First-principles data

1. Al3P2As in I-4m2, (100) surface, 7.9 Å film: PBE mean nearest-neighbor separation 2.372 Å, height difference between the highest and lowest nuclei in the film 6.429 Å, smallest interatomic separation 2.347 Å
2. GdPt3 in Pm-3m, (111) surface, 11.8 Å film: PBEsol mean nearest-neighbor separation 2.843 Å, height difference between the highest and lowest nuclei in the film 9.768 Å, smallest interatomic separation 2.825 Å
3. (112̄0) Mg₂CdZnO₄ surface in P3m1, 6.7 Å thick film: PBE mean nearest-neighbor separation 1.960 Å, height difference between the highest and lowest nuclei in the film 5.660 Å, smallest interatomic separation 1.881 Å
4. NbHfSe₂Te₂ in P2/m, atomically thin sheet, thickness of 2 layers: rev-vdW-DF2 mean nearest-neighbor separation 2.698 Å, separation of the outermost nuclei along the surface normal 10.38 Å, mean layer spacing 6.577 Å
5. 2H-TaS2 in P63/mmc, sheet, 1 layer: PBE+D3(BJ) mean nearest-neighbor separation 2.472 Å, separation of the outermost nuclei along the surface normal 3.135 Å, lattice parameter a 3.311 Å
6. (100) SnSiO₄ surface in P4̄2₁m, 4.5 Å thick film: PBE mean nearest-neighbor separation 1.702 Å, height difference between the highest and lowest nuclei in the film 4.063 Å, smallest interatomic separation 1.641 Å
7. (110) CoNi₄Al₅ surface in P4/m, 9.1 Å thick film: PBE mean nearest-neighbor separation 2.438 Å, height difference between the highest and lowest nuclei in the film 8.060 Å, smallest interatomic separation 2.380 Å
8. Au in Im-3m, (111) surface, 8.4 Å film: PBEsol mean nearest-neighbor separation 2.717 Å, height difference between the highest and lowest nuclei in the film 6.854 Å, smallest interatomic separation 2.692 Å